First-principles data

bare Al(111), O atom (bonded to 3 Al of the surface) of reacted CO2 (split into O (on Al) and CO (on Al)), coverage 0.91 per nm²; PBEsol ΔSCF on r2SCAN+rVV10 geometries (remark: its lab check passed, but had no case like this; other products may be lower); O 1s BE (vs. E$_F$, one-point calibration to experiment): 531.03 eV
NH$_2$/NH-terminated a-Si$_3$N$_4$ (4.3 NH$_2$ nm⁻², 4.3 NH nm⁻²), C atom (in a molecule with no bond to the surface; bonded to 3 H and N; one of 2 alike) of intact adsorbed SiMe3(NMe2), adsorbate coverage of 0.86 per nm²; r2SCAN ΔSCF on r2SCAN+rVV10 geometries (remark: its lab check passed, but had no case like this; one small patch, and a learned potential made the glass; the surface is metastable, as it has a lower form); E$_B$(C 1s) (adsorbate-free surface E$_{vac}$ = 0, calibrated to one experimental line): 290.21 eV
GaSb-I, tungsten-on-gallium substitution, defect charge +1, spin moment 2 μ$_B$, concentration 1·10²⁰ cm⁻³, neglecting scattering by free electrons and holes; PBEsol (partly with r2SCAN force constants) + T-matrix and Boltzmann transport (remark: the same calculation in r2SCAN missed its lab check on dopants that give free carriers; leaves out scattering by the defect's spin or reorientation; the host's gap nearly or wholly closes in this functional); lattice thermal conductivity at 300 K with defect scattering from the mass difference only: 17.9 W/m·K
zinc-blende InP, indium-on-phosphorus antisite defect, global-minimum configuration found for each charge state; r²SCAN; defect relaxation volume in charge state +1 at E$_F$ = E$_{VBM}$: 20.2 Å³; V$_{rel}$ (q = +1, E$_F$ = CBM): 33.9 Å³; sensitivity of the defect formation energy to biaxial tensile strain in the (001) plane, charge state +1, electron chemical potential at the VBM: -78 meV/%; ∂E$_{form}$/∂ε for [110] uniaxial loading with free lateral relaxation, tensile strain positive, charge +1, Fermi energy at the VBM: -39 meV/%
reaction Rh(Me-amd)(CO)2* → Rh(CO)2* + Me-amd* on Rh(111) precovered with 23.5 B per nm², 1.57 nm² cell, Me-amd: N,N'-dimethylacetamidinate; r2SCAN+rVV10//rev-vdW-DF2 (remark: the same calculation in rev-vdW-DF2 missed its lab check on clean surfaces' barriers; the surface itself rearranges; an adsorbed state may be short-lived; the layer has a lower arrangement that the search missed; the search may have missed a lower arrangement of the layer; DFT didn't follow the whole path; the slab's lower magnetic state isn't used); activation energy from the adsorbed reactant: 0.63 eV
dehydroxylated α-quartz SiO$_2$(0001) with a siloxane-bridge termination, gain peak (mostly the antisymmetric deformation of CH3 bonded to Si) in the infrared difference spectrum (after less before, reacting groups only, field normal to the surface, 20 cm-1 line width) of the step SiMe3(NMe2) → SiMe3* + NMe2*, simulation cell of 1.4 nm²; r2SCAN+rVV10 (remark: not checked against measurements; the product may have lower forms); IR intensity increase ΔI per cell, as one line of the same peak height: 7.3 km/mol
single NH$_3$ on free-standing 1L h-BN (one molecule) with a 13-atom vacancy of the three hexagons about one B, each of the 9 rim atoms bonded to one H; HSE06-D3(BJ) on r2SCAN+rVV10 geometries (remark: r2SCAN+rVV10 missed its lab check on the few such cases measured; partly strain, at r2SCAN+rVV10's lattice constant); permeation barrier from the physisorbed state: 0.056 eV
3C-SiC (space group F-43m), C on Si's site next to N on C's site, 3C polytype, charge 0, spin 1/2, about C3v symmetry, nucleus: C with 4 Si at 1.88 to 1.89 Å, 5.12 Å from the atom with the most spin; r2SCAN on HSE06 geometries; integrated spin magnetization in the atom's Voronoi volume: 0.003 electrons
splitting of Ir(CH$_2$CHCH$_2$)(CO)$_3$* into Ir(CH$_2$CHCH$_2$)(CO)$_2$* and CO* on the (111) face of iridium with preadsorbed oxygen at 7.4 × 10¹⁴ cm⁻², A = 1.61 nm²; rev-vdW-DF2; stretched Ir-O bond length in the TS geometry (bond breaking): 2.74 Å; magnitude of the imaginary frequency at the transition state in the rigid-slab approximation: 103 1/cm; Bader charge on the adsorbate in the transition state (net): -0.14 e; zero-point energy correction to the forward activation energy: -0.01 eV
amorphous In-Ga oxide (In:Ga = 1:1), O atom (bonded to 1 In and 3 Ga; 2.91 Å from the defect) at an O vacancy holding one H (charge -1; as H on metal; the missing O was bonded to 2 In and 2 Ga; nearest metals Ga at 2.3 Å, In at 2.3 Å, Ga at 2.5 Å, In at 2.7 Å and Ga at 2.8 Å); r²SCAN (remark: such values missed their lab check; a learned potential made the glass; it may ionize in a larger cell; metals trap two of the electrons, and in HSE06 such forms are almost never as stable as charge +1); ¹⁷O NMR quadrupolar coupling parameter C_Q: 2.14 MHz; quadrupolar asymmetry parameter η$_Q$: 0.10
amorphous In-Ga-Zn oxide (In:Ga:Zn = 2:3:1), O atom (neighbours Ga at 1.87 Å (which has 4 O), In at 2.10 Å (4 O), In at 2.25 Å (6 O); 3.1 Å from the defect) at an O vacancy with one H 3.3 Å away (charge 0; as H on metal; the missing O was bonded to 2 In, 1 Ga and 1 Zn; the metals nearest to the vacant site are In at 1.9 Å, In at 2.0 Å, In at 2.6 Å, In at 2.8 Å and Ga at 3.4 Å); LAK on r2SCAN geometries (remark: a learned potential made the glass; this form is never the stable one in HSE06); l = 0 component of the spin population in the atom's PAW augmentation sphere: 0.008 electrons; n$_p$↑ − n$_p$↓ within the atomic PAW sphere: 0.089 electrons
gaseous W(PF3)4, name: tetrakis(trifluorophosphine)tungsten; ωB97X-D3(BJ); net Hirshfeld charge on the W atom: 0.03 e; least positive Hirshfeld charge on one trifluorophosphine ligand: -0.06 e; most positive Hirshfeld charge on one trifluorophosphine ligand: 0.05 e